First-principles data

scheelite-type YVO4, (101) facet, slab thickness = 9.1 Å
functional: N12
ionization energy: 5.92 eV

tetragonal Fr2AsOF5 (space group I4mm, tetragonal), (100) facet, slab thickness = 12.7 Å
functional: HSE06
ionization energy: 6.86 eV

orthorhombic Pb2CdSeTe2 (space group Imm2, orthorhombic), (010) facet, slab thickness = 6.2 Å
functional: PBEsol
ionization energy: 4.45 eV

tetragonal Hg2SiS4 (space group I-42m, tetragonal), (100) facet, slab thickness = 8.7 Å
functional: PBEsol
ionization energy: 6.19 eV